Task: estimate the r2SCAN ΔSCF on r2SCAN+rVV10 geometries result for an F atom (bonded to Ta, and to Ru of the surface) of intact adsorbed TaF5 on O-precovered Ru(0001) (0.25 ML, hcp sites, 2×2) (areal coverage of 0.99 per square nanometer) (remark: its lab check passed, but had no case like this).
Answer: core-level F 1s binding energy (from the Fermi level, calibrated to one measured line) 684.57 eV

Task: estimate the HSE06 ΔSCF on r2SCAN+rVV10 geometries result for an F atom (in C2F4; bonded to C; one of 4 alike) of reacted C2F4 (turned into C2HF4O (with OH from the slab, on Si)) on SiO2(101) (α-cristobalite, single SiOH: 4.9 nm⁻²) (areal coverage of 0.61 per square nanometer) (remark: its lab check passed, but had no case like this; other products may be lower).
Answer: core-level F 1s binding energy (from the vacuum level of the adsorbate-free surface, calibrated to one measured line) 692.70 eV

Task: estimate the r2SCAN ΔSCF on r2SCAN+rVV10 geometries result for an F atom (bonded to C; one of 2 alike) of intact adsorbed CHF3 on bare α-Al2O3(0001) (coverage 0.73 per nm²) (remark: its lab check passed, but had no case like this).
Answer: core-level F 1s binding energy (from the vacuum level of the adsorbate-free surface, calibrated to one measured line) 694.41 eV

Q: What does r2SCAN ΔSCF on r2SCAN+rVV10 geometries give for a surface F atom (bonded to Si, and to Al of the adsorbate; level with the adsorbate-free surface's top heavy atom) beside reacted AlMe3 (split into C2H6AlF (with F from the slab, on F) and CH3 (on Si)) on Si(100)-(2×1), with one F on each dimer atom (coverage 0.85 per nm²) (remark: its lab check passed, but had no case like this; other products may be lower)?
A: The core-level F 1s binding energy (from the vacuum level of the adsorbate-free surface, calibrated to one measured line) is 692.96 eV.

Task: estimate the r2SCAN ΔSCF on r2SCAN+rVV10 geometries result for an F atom (bonded to 3 Mo of the surface) of adsorbed atomic F on clean Mo(110) (areal coverage of 0.89 per square nanometer) (remark: its lab check passed, but had no case like this).
Answer: core-level F 1s binding energy (from the Fermi level, calibrated to one measured line) 684.64 eV

Q: What does r2SCAN ΔSCF on r2SCAN+rVV10 geometries give for a surface F atom (bonded to Hf; 0.5 Å below the adsorbate-free surface's top heavy atom) beside intact adsorbed iPrOH on F-terminated m-HfO2(-111) (18.3 F nm⁻²) (areal coverage of 0.76 per square nanometer) (remark: its lab check passed, but had no case like this; the surface is metastable, as it has a lower form; a bond of the surface opens)?
A: The core-level F 1s binding energy (from the vacuum level of the adsorbate-free surface, calibrated to one measured line) is 691.16 eV.

Task: estimate the PBEsol ΔSCF on r2SCAN+rVV10 geometries result for an F atom (bonded to C) of intact adsorbed CF on (111) surface of iridium with 25% of its fcc hollows occupied by oxygen in a 2×2 superstructure (areal coverage of 0.98 per square nanometer) (remark: its lab check passed, but had no case like this; at best metastable, as a reacted form is lower; a bond of the surface opens).
Answer: core-level F 1s binding energy (from the Fermi level, calibrated to one measured line) 686.09 eV

Q: What does RPBE ΔSCF on r2SCAN+rVV10 geometries give for an F atom (bonded to C; one of 5 alike) of intact adsorbed hexafluoroacetylacetone (enol) on bare W(110) (coverage 0.88 per nm²) (remark: its lab check passed, but had no case like this)?
A: The core-level F 1s binding energy (from the Fermi level, calibrated to one measured line) is 687.36 eV.

Task: estimate the PBEsol ΔSCF on r2SCAN+rVV10 geometries result for an F atom (in FS; bonded to S) of reacted SF4 (split into FS (on Co and Si) and 3 × F (on Si)) on clean CoSi2(111) with the surface stacking sequence Si/Co/Si (areal coverage of 0.91 per square nanometer) (remark: its lab check passed, but had no case like this; other products may be lower).
Answer: core-level F 1s binding energy (from the Fermi level, calibrated to one measured line) 684.40 eV

Q: What does HSE06 ΔSCF on r2SCAN+rVV10 geometries give for an F atom (in F5W; bonded to W, and to Zr of the surface; F-W 2.06 Å, F-surface Zr 2.19 Å) of reacted WF6 (split into F5W (on O and Zr) and F (on Zr)) on bare monoclinic ZrO2(-111) (coverage 0.75 per nm²) (remark: its lab check passed, but had no case like this; other products may be lower)?
A: The core-level F 1s binding energy (from the vacuum level of the adsorbate-free surface, calibrated to one measured line) is 690.30 eV.

Task: estimate the r2SCAN ΔSCF on r2SCAN+rVV10 geometries result for an F atom (bonded to Nb; F-Nb 1.84 Å; one of 3 alike) of gaseous niobium pentafluoride (NbF5) (isolated molecule) (remark: its lab check passed, but lacked some of these elements).
Answer: core-level F 1s binding energy (from the vacuum level, calibrated to one measured line) 693.27 eV, core-level F 1s binding-energy shift (relative to F bonded to H in gaseous HF) -1.04 eV, initial-state part of the F 1s shift (relative to F bonded to H in gaseous HF) 1.34 eV and final-state (screening) part of the F 1s shift (relative to F bonded to H in gaseous HF) -2.38 eV

Task: estimate the r2SCAN ΔSCF on r2SCAN+rVV10 geometries result for an F atom (bonded to C; one of 2 alike) of intact adsorbed CF2 on bare RuAl(110) (coverage 1.00 per nm²) (remark: its lab check passed, but had no case like this; at best metastable, as a reacted form is lower).
Answer: core-level F 1s binding energy (from the Fermi level, calibrated to one measured line) 685.26 eV